r2SCAN run on PtRuU4 (#1) finished: net magnetic moment μ = 0.00 μB per atom
r²SCAN+rVV10 run on Ba13Sn8Si6P22 (I-42m) finished: 5p-projected electron count per Ba site in the occupied bands = 6.0, occupied Ba 5p band centre relative to the VBM = -13.39 eV, 5s-projected electron count per Sn site in the occupied bands = 1.6, occupied Sn 5s band centre relative to the VBM = -6.38 eV, 5p-projected electron count per Sn site in the occupied bands = 2.4, 3p-projected electron count per Si site in the occupied bands = 2.5
r²SCAN+rVV10 run on NaNpI6 (R-3) finished: conduction-band effective mass parallel to the ab plane = 2.7 m_0, conduction-band effective mass along c = 11 m_0
r2SCAN run on K2CaTe2O6 (#166) finished: effective mass of electrons = 2.00 m_0